Computed values

compound	space group	theory	remark	ΔE$_{f}$ [eV atom⁻¹]
CdPbSnS3	Pmn21	r2SCAN	-	-0.6
WTiC$_{2}$	P31m	HSE06	-	0.0
Y$_{6}$Sb$_{3}$Te$_{2}$Se	C2/m	TM	-	-1.4
Y3Hg2Ga	P4/mmm	HSE06	-	-0.6
ordered Mg$_{0.2}$Cd$_{0.2}$Zn$_{0.6}$Te	R3m	BLYP	-	-0.6
Fe3PtPd2	Cmmm	MS1	doubtful: it includes the strain energy of another functional's geometry	-0.2
MgLu2SiO6	R-3	LDA	doubtful: it includes the strain energy of another functional's geometry	-3.5
ordered Mg$_{0.75}$Cd$_{0.25}$O	P$\bar{6}$m2	r2SCAN	-	-2.4